harmonic transition-state theory on optB88-vdW//rev-vdW-DF2 gives cleavage of hydrogen from surface-bound CH2NH2, with CH2NH and H both staying adsorbed, on Al3Ta(110) terminated by aluminum (remark: the same calculation in rev-vdW-DF2 missed its lab check on barriers) a log₁₀ of the forward rate constant k_f (s⁻¹) at 200 °C of 2.9, a log₁₀ of the forward rate constant k_f (s⁻¹) at 300 °C of 4.7, a log₁₀ of the forward rate constant k_f (s⁻¹) at 400 °C of 5.9 and a log10 k_b (s⁻¹ per site, unit coverages) at 300 °C of 8.6. LAK on r2SCAN geometries predicts that an O atom (bonded to 4 In; 3.72 Å from the defect) (the lower in coupling of 2 such) at interstitial H (charge -1; as a hydroxyl; nearest metals In at 2.7 Å, In at 2.7 Å, Ga at 2.9 Å, In at 3.0 Å and In at 3.0 Å) in amorphous In-Ga oxide (In:Ga = 1:1) (remark: such values missed their lab check; a learned potential made the glass; metals trap two of the electrons, and in HSE06 such forms are almost never as stable as charge +1) has a ¹⁷O quadrupolar coupling constant C_Q of -1.71 MHz. r2SCAN-D4//ωB97X-D3(BJ) gives the gas-phase dissociative electron attachment e⁻ + SiMe(NC4H8) → Si(NC4H8)⁻ + CH3 (ligand: pyrrolidino) (remark: not checked against measurements; a ground state's spin is unsure) a thermodynamic threshold energy at 0 K of 2.50 eV. DD-PBE0 gives amorphous InGaZnO4 of low density (5.53 g/cm³) (remark: a learned potential made the glass) a high-frequency relative permittivity (ε_∞) of 3.42.